Molybdenum substituting for zirconium (MoZr) in orthorhombic PbZrO$_{3}$ was studied in DD-RSH-CAM (remark: this charge state isn't settled), where its d$_{min}$(Mo–O), q = -1 equals 2.10 Å, its off-center displacement of Mo (charge state -1) equals 0.10 Å, its d$_{min}$(Mo–O), q = -3 equals 2.07 Å and its off-center displacement of Mo (charge state -3) equals 0.10 Å.
Molybdenum substituting for scandium (MoSc) in cubic Sc$_{2}$O$_{3}$ (site 8a, first coordination shell 6 × O, average site–O distance 2.12 Å) was studied in DD-RSH-CAM, where its d$_{min}$(Mo–O), q = -3 equals 2.25 Å and its off-center displacement of Mo (charge state -3) equals 0.37 Å.